DFT results

| compound | space group | case | method | remark | result | measured |
|---|---|---|---|---|---|---|
| ordered NiGe₀.₇₅Si₀.₂₅ | P2₁/m, no. 11 | - | r2SCAN meta-GGA | - | crystallographic density D_x 7.71 g/cm³; decomposition energy (negative if stable) 21 meV per atom; crystal binding energy relative to isolated atoms 4.67 eV per atom; total DOS at the Fermi energy 0.27 per eV per atom | - |
| alpha-gallium germanium telluride | - | start: r²SCAN | G₀W₀@r2SCAN | - | minimum direct gap from r²SCAN-based G₀W₀ 1.11 eV; energy difference between the lowest direct and fundamental quasiparticle gaps (G₀W₀, r²SCAN starting point) 0.00 eV | - |
| ErNi6Si4 | P-6m2 | - | linear response in r2SCAN | - | total EPC strength 0.30 | - |
| Co₂Gd₂Zn | Immm, no. 71 | (112) surface | r2SCAN meta-GGA | - | E_surf 1.11 J m⁻² | - |
| CdI₄Li₂ | I4̄2m, no. 121 | - | r2SCAN+rVV10 | - | G-modulus 6 GPa; tensile modulus 15 GPa | - |
| Cl₂CsKO₈ | R3̄m, no. 166 | (101̄4) surface | r2SCAN meta-GGA | - | valence band maximum below the vacuum level 7.56 eV | - |
| S₂Sb₂Te | C2/m, no. 12 | (100) surface | r2SCAN+rVV10 | - | valence band maximum below the vacuum level 5.39 eV | - |
| Ni₂SnY₂ | Immm, no. 71 | (013) surface, spin-restricted | r2SCAN+rVV10 | - | E_surf 1.56 J m⁻² | - |
| double perovskite La₂NiO₆Ti | - | - | Boltzmann equation in r2SCAN+U | - | relative contribution of phonon coherences to the lattice thermal conductivity at room temperature (BTE, r2SCAN+U) 11.00 %; average phonon linewidth-to-frequency ratio at room temperature from the Boltzmann transport equation with r2SCAN+U 2.90 % | - |
| orthorhombic MnFeP | Pnma | - | r2SCAN meta-GGA | metallic, and in good metals electrons carry most of the heat | electronic thermal conductivity at room temperature from the Wiedemann–Franz law (PBEsol) 8.50 W m-1 K-1; Debye sound velocity 4.44 km/s; max. P-wave velocity V_P over all directions 7.68 km/s; slowest speed of sound in any crystal direction 3.65 km/s; longitudinal acoustic impedance of the polycrystalline aggregate 47.6 MRayl; κ_min (Cahill, 300 K) 1.31 W m-1 K-1 | - |
| beta-iron monoboride | Pnma, no. 62 | - | r2SCAN meta-GGA | - | magnetization M 0.00 μB/atom | saturation moment per atom = 0.56 μB (FeB type, bulk magnetic measurements) |
| CuHg₂InSe₄ | I4̄, no. 82 | temperature: 300 | Boltzmann equation in PET-MAD, on a structure that the potential relaxed and DFT didn't | - | average κ_L at room temperature (MLIP, BTE) 0.75 W m-1 K-1; lattice thermal conductivity along the most conductive direction at room temperature from the Boltzmann transport equation with a machine-learned potential 0.82 W m-1 K-1; lattice thermal conductivity along the least conductive direction at room temperature (BTE, machine-learned potential) 0.71 W m-1 K-1; MLIP-based Boltzmann-transport lattice thermal conductivity anisotropy (highest/lowest direction) at room temperature 1.15; direction-averaged LTC in the isotopically pure limit at room temperature (MLP-based phonon BTE) 0.75 W m-1 K-1; average phonon linewidth-to-frequency ratio at room temperature from the Boltzmann transport equation with a machine-learned interatomic potential 5.54 % | - |
| O₄SbZr | P1̄, no. 2 | - | r2SCAN meta-GGA | - | calculated electronic band gap 2.82 eV | - |
| Sc₅Te₈ | C2/m, no. 12 | - | the Boltzmann equation for a metal (on r2SCAN's electron-phonon coupling, with PBEsol's spin-orbit correction) | - | electron mean free path λ at room temperature (r2SCAN, with any SOC correction) 8.8 nm; phonon contribution to the electrical resistivity at room temperature 67.29 μΩ-cm; electrical resistivity of a square nanowire 8 nm wide at room temperature (r2SCAN, with any SOC correction) 109.8 μΩ-cm; electron Drude lifetime τ_D at room temperature from r2SCAN, with spin–orbit correction if any 20.7 fs; resistivity along the most resistive direction divided by that along the least resistive (r²SCAN, any spin-orbit correction included) 2.18; minimum over directions of the phonon-limited resistivity ρ at room temperature (r2SCAN, with SOC correction if any) 55.05 μΩ-cm | - |
| Cd₂CuGaTe₄ | I4̄2m, no. 121 | - | r2SCAN+rVV10 | - | lattice contribution to the thermal conductivity along a at room temperature (Boltzmann transport, r2SCAN functional) 4.53 W m-1 K-1; component of the lattice thermal conductivity tensor along b at room temperature (DFT-r2SCAN, BTE) 4.53 W m-1 K-1; lattice thermal conductivity along the c axis at room temperature (BTE, r2SCAN) 3.80 W m-1 K-1; MFP below which phonons contribute 50% of κ_lat at room temperature (r²SCAN, BTE) 94.3 nm; isotopically pure average lattice thermal conductivity at room temperature (r2SCAN, BTE) 4.34 W m-1 K-1; four-phonon scattering rate of heat-carrying phonons normalized to their total rate at room temperature (Boltzmann equation, r2SCAN functional) 19.0 % | - |
| tungsten(VI) nitride chloride (WNCl₃) | P1̄, no. 2 | - | HSE06+D3 | - | formation energy from the elements -0.78 eV per atom | - |